Computed values

crystal	space group	functional	remark	total energy with respect to the R3c structure [meV atom⁻¹]
lithium metatantalate (LiTaO3)	P4/mbm	DFT (LDA)	doubtful: it includes the strain energy of another functional's geometry	105.9